Computed values

PBEsol predicts that Pd8Ni3Pt [P1] (+1.6% uniaxial strain along [100]) has a net magnetization of 0.5 μB/atom.
TASK gives Ca₃NiMnO₆ [R3̄c] (-3.6% biaxial strain parallel to (112̄0)) (remark: not the ground state) a net magnetization of 0.5 μB/atom.
PBEsol gives Fe₃Co₄Si [P4/mmm] a net magnetization of 1.7 μB/atom.
PBEsol gives PtCoAl [P6̄2m] a net magnetization of 0.4 μB/atom.
PBEsol gives FeCo₄Ni₈ [C2/m] (at 8 GPa) a net magnetization of 1.1 μB/atom.
r2SCAN gives Rh2Ni3 [Immm] (+1.5% biaxial strain in the (001) plane) (remark: doubtful) a net magnetization of 0.9 μB/atom.
HSE06 gives TiVO3 [R3c] (remark: not the ground state) a net magnetization of 0.6 μB/atom.
LC-ωPBE predicts that Cu₂MnSiSSe₃ [Cm] has a net magnetization of 0.6 μB/atom.
TPSS gives W4Fe5Ge [P4/mmm] a net magnetization of 0.8 μB/atom.
r2SCAN predicts that V2Fe [I4/mmm] (on the lattice of V2Ru) (remark: doubtful) has a net magnetization of 0.1 μB/atom.
HSEsol predicts that Ba₃MnBi₂O₉ [P3̄m1] has a net magnetization of 0.2 μB/atom.
LDA gives Co₄Fe₃Ni [P4̄m2] (at 6 GPa) (remark: doubtful) a net magnetization of 0.6 μB/atom.
OFR2 predicts that Ba2CoPtN [P4/mmm] (at 6 GPa) has a net magnetization of 0.0 μB/atom.
vdW-DF2 predicts that LiFeBr₂I₂ [C2] has a net magnetization of 0.0 μB/atom.
PBEsol gives Ru₆CoNi₃ [P4mm] (-1.2% biaxial strain parallel to (001)) (remark: doubtful) a net magnetization of 0.1 μB/atom.
HSE06 predicts that Mg2CrN3 [C2/c] (on the lattice of Mg2WN3) has a net magnetization of 0.2 μB/atom.